Simulation summary

At the LDA level, Hf₂GaC (R3̄m, rhombohedral) (remark: doubtful: it includes the strain energy of another functional's geometry) shows a ΔE_f of -0.80 eV per atom.
At the MACE-MPA-0 (machine-learned potential) level, ScCoAl5 (P4/mmm) shows a lowest zone-centre optic mode frequency (negative when imaginary) of 168.1 cm-1.
According to r²SCAN, CaLaCoNi (Amm2, orthorhombic) has a ΔE_f of 0.04 eV per atom.
At the PET-OMat-S+D3(BJ) (machine-learned potential) level, BeZn₃Te₄ (I4̄2m, tetragonal) shows an average volume per atom of 26.4 Å³/atom.